Q: What does r2SCAN+rVV10 give for Hf₀.₅Zr₀.₅O₂:Ce (Pca2₁, Ce on 6.25% of cation sites) (single-domain (001) epitaxial film at -1% in-plane biaxial strain, single Hf₁₅Zr₁₅Ce₂O₆₄ SQS, 1 ∥ long axis, 3 ∥ polarization defined relative to the fluorite phase) (remark: not checked against measurements)?
A: The C11 is 417 GPa, the C22 is 400 GPa, the C33 is 400 GPa, the C23 is 142 GPa, the C13 is 132 GPa and the C12 is 177 GPa.

Task: estimate the ωB97M-V//r2SCAN+rVV10 result for the reaction O-[C6H15Si]* + Hf(NMe2)4 → O-Hf(NMe2)3* + [C6H15Si]NMe2 (Hf(NMe2)4 = tetrakis(dimethylamido)hafnium) at a full inhibitor layer of butyl(dimethylamino)dimethylsilane (bound by SiMe2(nBu)(NMe2) + H* → SiC6H15* + C2H7N; 2.1 per nm²), less one molecule per cell, on OH-terminated amorphous SiO₂ (4.1 OH nm⁻²) (cell footprint 1.45 nm²) (remark: not checked against measurements; one patch of a glass that a learned potential made; the slab has a lower form).
Answer: ΔEr for forming the adsorbed products from the non-interacting reactants -0.86 eV and E(separated products) − E(separated reactants) -0.11 eV